Simulation summary

## amorphous indium zinc oxide with an atomic In:Zn ratio of 5:1, O atom (bonded to 4 In; 3.40 Å from the defect) at an O vacancy with one H 4.1 Å away (charge +1; as H on metal; the missing O was bonded to 4 In; the metals nearest to the vacant site are In at 2.2 Å, In at 2.3 Å, In at 2.5 Å, In at 2.7 Å and Zn at 2.9 Å)
r²SCAN results
remark: such values missed their lab check; a learned potential made the glass; the sign means little, as η is near 1
C_Q (e²qQ/h) of ¹⁷O: -2.93 MHz
electric field gradient asymmetry parameter: 0.93

## amorphous gallium zinc oxide with an atomic Ga:Zn ratio of 1:2, O atom (bonded to 1 Ga and 2 Zn; 3.85 Å from the defect) at an O vacancy holding two H (charge 0; as two H on metals; the missing O was bonded to 1 Ga and 3 Zn; nearest metals Ga at 1.7 Å, Zn at 2.2 Å, Zn at 2.4 Å, Zn at 2.5 Å and Zn at 3.3 Å)
r²SCAN results
remark: such values missed their lab check; a learned potential made the glass; includes a lasting rearrangement of the glass
C_Q (e²qQ/h) of ¹⁷O: 5.16 MHz
electric field gradient asymmetry parameter: 0.74

## amorphous indium zinc oxide with an atomic In:Zn ratio of 1:3, O atom (bonded to 2 In and 2 Zn; 3.20 Å from the defect) at interstitial H (charge -1; as H on metal; nearest metals Zn at 1.6 Å, Zn at 1.9 Å, In at 2.2 Å, Zn at 3.0 Å and Zn at 3.1 Å)
r²SCAN results
remark: such values missed their lab check; a learned potential made the glass; usually not the lowest form at this charge
C_Q (e²qQ/h) of ¹⁷O: 1.69 MHz
electric field gradient asymmetry parameter: 0.28

## amorphous indium zinc oxide with an atomic In:Zn ratio of 1:2, O atom (bonded to 1 In and 3 Zn; 2.96 Å from the defect) at an O vacancy holding one H (charge +1; as H on metal; the missing O was bonded to 2 In and 1 Zn; nearest metals Zn at 1.8 Å, In at 2.0 Å, In at 2.3 Å, In at 3.2 Å and Zn at 3.5 Å)
r²SCAN results
remark: such values missed their lab check; a learned potential made the glass
C_Q (e²qQ/h) of ¹⁷O: 2.94 MHz
electric field gradient asymmetry parameter: 0.56

## amorphous indium gallium oxide with an atomic In:Ga ratio of 1:5, O atom (bonded to 3 Ga; 2.48 Å from the defect) at an O vacancy holding one H (charge -1; as H on metal; the missing O was bonded to 1 In and 2 Ga; nearest metals Ga at 1.3 Å, Ga at 1.8 Å, In at 2.4 Å, Ga at 3.1 Å and Ga at 3.6 Å)
HSE06 on r2SCAN geometries results
remark: such values missed their lab check; a learned potential made the glass; the structure isn't a minimum in HSE06; it may ionize in a larger cell; metals trap two of the electrons, and in HSE06 such forms are almost never as stable as charge +1
C_Q (e²qQ/h) of ¹⁷O: 5.40 MHz

## amorphous multicomponent oxide with In, Ga and Zn cations in a mole ratio of 1:3:2, O atom (bonded to 2 Ga and 1 Zn; 3.08 Å from the defect) at an O vacancy (charge 0; the missing O was bonded to 2 Ga and 1 Zn; nearest metals Ga at 1.7 Å, Ga at 1.7 Å, Zn at 2.8 Å, Ga at 3.2 Å and Ga at 3.3 Å)
HSE06 on r2SCAN geometries results
remark: such values missed their lab check; a learned potential made the glass
C_Q (e²qQ/h) of ¹⁷O: 5.55 MHz

## amorphous indium zinc oxide with an atomic In:Zn ratio of 2:1, O atom (bonded to 2 In and 2 Zn; 3.75 Å from the defect) at interstitial H (charge +1; as a hydroxyl; nearest metals Zn at 2.4 Å, Zn at 2.5 Å, Zn at 2.5 Å, In at 2.8 Å and Zn at 2.9 Å)
LAK on r2SCAN geometries results
remark: such values missed their lab check; a learned potential made the glass
C_Q (e²qQ/h) of ¹⁷O: 1.44 MHz

## amorphous multicomponent oxide with In, Ga and Zn cations in a mole ratio of 10:1:1, O atom (bonded to 4 In; 3.64 Å from the defect) at interstitial H (charge +1; as a hydroxyl; nearest metals In at 2.8 Å, Zn at 2.8 Å, In at 2.9 Å, Ga at 3.4 Å and In at 3.7 Å)
r²SCAN results
remark: such values missed their lab check; a learned potential made the glass; includes a lasting rearrangement of the glass
C_Q (e²qQ/h) of ¹⁷O: -1.59 MHz
electric field gradient asymmetry parameter: 0.77

## amorphous In-Ga-Zn oxide (In:Ga:Zn = 2:3:1), O atom (bonded to 1 In and 2 Ga; 3.84 Å from the defect) at an O vacancy (charge +2; the missing O was bonded to 1 In and 2 Ga; nearest metals Ga at 2.2 Å, In at 2.2 Å, Ga at 2.8 Å, Zn at 3.0 Å and In at 3.1 Å)
LAK on r2SCAN geometries results
remark: such values missed their lab check; a learned potential made the glass
C_Q (e²qQ/h) of ¹⁷O: 4.70 MHz

## a-In<sub>2</sub>O<sub>3</sub>, O atom (bonded to 4 In; 2.43 Å from the defect) at an O vacancy holding two H (charge 0; as two H on metals; the missing O was bonded to 4 In; nearest metals In at 2.0 Å, In at 2.2 Å, In at 2.3 Å, In at 2.4 Å and In at 3.3 Å)
LAK on r2SCAN geometries results
remark: such values missed their lab check; a learned potential made the glass; the sign means little, as η is near 1
C_Q (e²qQ/h) of ¹⁷O: -1.00 MHz

## amorphous indium gallium oxide with an atomic In:Ga ratio of 2:1, O atom (neighbours Ga at 1.97 Å (which has 4 O), In at 2.17 Å (5 O), In at 2.22 Å (6 O), In at 2.24 Å (5 O); 2.65 Å from the defect) at an O vacancy (charge 0; the missing O was bonded to 4 In; nearest metals In at 1.8 Å, In at 1.9 Å, In at 2.4 Å, In at 2.5 Å and Ga at 3.5 Å)
LAK on r2SCAN geometries results
remark: such values missed their lab check; a learned potential made the glass
C_Q (e²qQ/h) of ¹⁷O: 1.69 MHz
electric field gradient asymmetry parameter: 0.51

## amorphous gallium zinc oxide with an atomic Ga:Zn ratio of 1:5, O atom (bonded to 1 Ga and 3 Zn; 3.14 Å from the defect) at an O vacancy (charge 0; the missing O was bonded to 1 Ga and 3 Zn; nearest metals Zn at 1.6 Å, Ga at 1.6 Å, Zn at 2.4 Å, Zn at 2.4 Å and Ga at 3.2 Å)
LAK on r2SCAN geometries results
remark: such values missed their lab check; a learned potential made the glass
C_Q (e²qQ/h) of ¹⁷O: 3.69 MHz

## a-Ga<sub>2</sub>O<sub>3</sub>, O atom (bonded to 3 Ga; 2.98 Å from the defect) at an O vacancy (charge +2; the missing O was bonded to 3 Ga; nearest metals Ga at 1.6 Å, Ga at 2.5 Å, Ga at 2.7 Å, Ga at 3.2 Å and Ga at 3.3 Å)
HSE06 on r2SCAN geometries results
remark: such values missed their lab check; a learned potential made the glass
C_Q (e²qQ/h) of ¹⁷O: 5.03 MHz

## amorphous gallium zinc oxide with an atomic Ga:Zn ratio of 1:1, O atom (bonded to 2 Ga and 1 Zn; 3.80 Å from the defect) at an O vacancy (charge 0; the missing O was bonded to 1 Ga and 2 Zn; nearest metals Ga at 1.4 Å, Zn at 1.5 Å, Zn at 1.8 Å, Ga at 3.3 Å and Ga at 3.4 Å)
HSE06 on r2SCAN geometries results
remark: such values missed their lab check; a learned potential made the glass
C_Q (e²qQ/h) of ¹⁷O: 6.24 MHz

## amorphous multicomponent oxide with In, Ga and Zn cations in a mole ratio of 4:1:1, O atom (bonded to 3 In and 1 Zn; 2.73 Å from the defect) at an O vacancy holding two H (charge +2; as one H on metal and a hydroxyl; the missing O was bonded to 3 In; nearest metals In at 2.1 Å, In at 2.1 Å, In at 2.2 Å, In at 3.0 Å and In at 3.5 Å)
LAK on r2SCAN geometries results
remark: such values missed their lab check; a learned potential made the glass; the structure isn't a minimum in HSE06
C_Q (e²qQ/h) of ¹⁷O: -1.55 MHz

## amorphous multicomponent oxide with In, Ga and Zn cations in a mole ratio of 2:1:2, O atom (bonded to 2 In and 1 Zn; to 3 In and 1 Zn without the defect; 2.66 Å from the defect) at an O vacancy (charge +2; the missing O was bonded to 1 In, 1 Ga and 2 Zn; nearest metals Ga at 2.1 Å, Zn at 2.4 Å, In at 2.6 Å, Zn at 2.8 Å and In at 3.1 Å)
r²SCAN results
remark: such values missed their lab check; a learned potential made the glass; includes a lasting rearrangement of the glass
C_Q (e²qQ/h) of ¹⁷O: 4.20 MHz
electric field gradient asymmetry parameter: 0.59